{"formula": "N on O's site in amorphous In-Ga-Zn oxide (In:Ga:Zn = 2:1:2)", "case": "at an O site originally bonded to Zn at 1.97 Å, In at 2.04 Å, In at 2.09 Å, Fermi level at the conduction band minimum, against ½N2 and ½O2", "xc": "DFT-HSE06", "remark": "a learned potential made the glass; not checked against measurements, and a related check on crystals missed; a single hole may be bound too weakly; one site in one model", "formation energy (charge 0) [eV]": 4.60}
{"formula": "an adlayer of CO on Sc/Si-terminated ScSi(010) (axes c < a < b)", "case": "1.16 nm² cell", "xc": "r2SCAN+rVV10//rev-vdW-DF2", "remark": "not checked against measurements", "mean adsorption energy per adsorbate (negative if bound) (0.9 per nm²) [eV]": -1.74, "mean adsorption energy per adsorbate (negative if bound) (3.4 per nm²) [eV]": -1.76, "mean adsorption energy per adsorbate (negative if bound) (4.3 per nm²) [eV]": -1.58, "mean adsorption energy per adsorbate (negative if bound) (5.2 per nm²) [eV]": -1.48, "mean adsorption energy per adsorbate (negative if bound) (6.9 per nm²) [eV]": -1.35, "mean adsorption energy per adsorbate (negative if bound) (8.6 per nm²) [eV]": -1.22}
{"formula": "an isolated pair of neutral Cl and Ti atoms", "case": "lowest electronic state found", "xc": "scalar-relativistic r2SCAN", "highest occupied orbital energy (0.5 Å apart) [eV]": -4.08, "highest occupied orbital energy (0.6 Å apart) [eV]": -4.55, "highest occupied orbital energy (0.7 Å apart) [eV]": -4.83, "highest occupied orbital energy (0.8 Å apart) [eV]": -5.13, "highest occupied orbital energy (0.9 Å apart) [eV]": -4.45, "highest occupied orbital energy (1 Å apart) [eV]": -3.99}
{"formula": "rutile GeO2", "case": "As_Ge-v_Ge complex, lowest-energy structure taken separately for each charge", "xc": "DD-r2SCAN", "remark": "the supercell may bias an open shell's anisotropy; not checked against measurements", "lowest principal value of the elastic dipole (positive if it expands the crystal) (charge -2, Fermi level at the valence band top) [eV]": 0.0, "middle principal value of the elastic dipole (positive if it expands the crystal) (charge -2, Fermi level at the valence band top) [eV]": 8.2, "highest principal value of the elastic dipole (positive if it expands the crystal) (charge -2, Fermi level at the valence band top) [eV]": 10.0}
{"formula": "clean (0001) surface of ruthenium", "case": "tetrakis(dimethylamido)hafnium adsorbed on a full inhibitor layer of trichloro(propyl)silane (bound by Si(nPr)Cl3 → SiC3H7Cl* + 2 Cl*; 1.3 per nm²), less one molecule per cell,, simulation cell cross-section 1.57 nm²", "xc": "r2SCAN+rVV10", "remark": "the inhibitors move aside, over an unknown barrier", "shortest distance from the molecule's Hf to the surface's Ru [Å]": 2.85, "height of the precursor's Hf above the undisturbed layer's top heavy atom [Å]": -1.0, "net Bader charge of the adsorbed molecule [e]": 0.14}
{"formula": "polar orthorhombic (Pca21) ZrO2 with Ga on 6.25% of the cation sites and Nb on 6.25% of the cation sites", "case": "stress-free, one quasi-random Zr28Ga2Nb2O64 cell", "xc": "DFT-r2SCAN", "remark": "not checked against measurements", "calculated band gap (counting any defect levels) [eV]": 3.6}
{"formula": "(100) facet of HfF4", "case": "reaction Hf(acac)4* → Hf vacancy + Hf(acac)4(g) at a top Hf atom (originally bonded to 6 F), 1.52 nm^2 surface supercell", "xc": "r2SCAN+rVV10", "remark": "not checked against measurements; a state may be metastable; crowded by its periodic images", "desorption energy of the etch product [eV]": 3.71}
{"formula": "SiI on the (110) surface of molybdenum", "xc": "RPBE//rev-vdW-DF2", "remark": "the same calculation in rev-vdW-DF2 missed its lab check", "formation energy (against SiH4(g), HI(g) and H2(g)) [eV]": -2.08}
{"formula": "nitrided SiO2/4H-SiC (polar faces)", "case": "O atom (bonded to 2 Si at 1.62 to 1.64 Å with an angle of 134°; 6.0 Å into the amorphous SiO2 from the interface at the C face (000-1) of 4H-SiC) in a stack", "xc": "PBEsol ΔSCF on HSE06 geometries", "remark": "atoms' shifts narrowly missed their lab check; one small model of the interface", "core-level O 1s binding-energy shift (relative to the mean line inside the amorphous SiO2) [eV]": 0.13, "initial-state part of the O 1s shift (relative to the mean line inside the amorphous SiO2) [eV]": 0.07, "final-state (screening) part of the O 1s shift (relative to the mean line inside the amorphous SiO2) [eV]": 0.06}
{"formula": "InGaZnO4 (R3m) with Al on 11.1% of the Zn sites (1.4×10²¹ cm⁻³)", "case": "crystal with Ga and Zn in separate layers, periodic array of neutral dopants, at the undoped r2SCAN lattice, no spin-orbit coupling", "xc": "DFT-r2SCAN", "remark": "the same calculation in HSE06 missed its lab check", "calculated change in the band gap on doping (between the host-like band edges) [eV]": 0.094}
{"formula": "borosilicate glass with four B to 15 Si (modelled as Si30B8O72)", "case": "reaction B-O + H2O → B-OH + H-O of one molecule with one B-O bond, at one 1.36 Å bond picked as typical, with the attacked B bonded to 3 O, and the leaving O to 1 B and 1 Si at an angle of 125° to the bond", "xc": "PBE0-D3(BJ) on r2SCAN+rVV10 geometries", "remark": "the glass is a bond-switching model", "calculated gap of the cell at Γ (before the molecule comes) [eV]": 8.24, "calculated gap of the cell at Γ (with the molecule beside it, before it reacts) [eV]": 7.96, "calculated gap of the cell at Γ (at the transition state) [eV]": 8.15, "calculated gap of the cell at Γ (in the product) [eV]": 8.20}
{"formula": "gas-phase reaction SiMe2(OMe)2 → SiHMe2(OMe) + HCHO", "xc": "ωB97M-V//PBE0-D3(BJ)", "remark": "not checked against measurements", "activation enthalpy at 298 K (one step) [kJ/mol]": 299.5, "Gibbs energy of activation at 298 K and 1 bar (one step) [kJ/mol]": 303, "Gibbs energy of activation at 500 K and 1 bar (one step) [kJ/mol]": 304, "Gibbs energy of activation at 700 K and 1 bar (one step) [kJ/mol]": 306}
{"formula": "amorphous SiO2 surface carrying 4.1 × 10¹⁴ OH/cm²", "case": "loss peak (mostly the antisymmetric C-H stretch of CH3 bonded to Si) in the infrared difference spectrum (after less before, reacting groups only, field normal to the surface, 20 cm-1 line width) of the step O-H* + O-SiMe2(NMe2)* → (O)2SiMe2* + HNMe2 (earlier: SiMe2(NMe2)2 binds at O-H and loses NMe2 as HNMe2), supercell cross-section 1.5 nm²", "xc": "r2SCAN+rVV10", "remark": "not checked against measurements; one small patch, and a learned potential made the glass; the product may have lower forms", "infrared intensity lost (per cell, as that of one line of the same height) [km/mol]": 11}
{"formula": "wurtzite GaN", "case": "point defect Si_N, net magnetization 0 μB (q = +3), 1 μB (q = +2)", "xc": "DD-r2SCAN", "remark": "it has rearranged away from the named sites; one charge is never the lowest (negative U); the same atoms are lower as another defect; such values missed their lab check", "emission width at 0 K (electron capture at charge +3) [eV]": 0.37, "emission width at 0 K (hole capture at charge +2) [eV]": 0.36}
{"formula": "interfacial N in the Ru(0001)/bcc-Ta(110) coincidence-lattice supercell", "case": "one solute atom per 0.76 nm², with Ta strained 0.2% and -1.8% to fit a 6:5 surface-cell match at 19.5° rotation", "xc": "RPBE", "remark": "not checked against measurements; an idealized interface, with no sites tried inside the Ta", "segregation energy from an interstitial site in bulk Ru (negative if bound) (most stable site) [eV]": -3.52}
{"formula": "WC", "sg": "P-6m2", "case": "free-standing 1.54 nm diameter [2-1-10] nanowire, 52 atoms per repeat, as W26C26", "xc": "DFT-r2SCAN", "remark": "magnetic here, unlike the bulk, perhaps spuriously; functionals differ widely on its moments; its moments gain little, and may vanish with more k-points", "largest atomic magnetic moment [μB]": 0.28, "lowest atomic magnetic moment (negative if opposed to the largest) [μB]": -0.17, "net sum of the atomic magnetic moments (per 52-atom cell) [μB]": 0.37}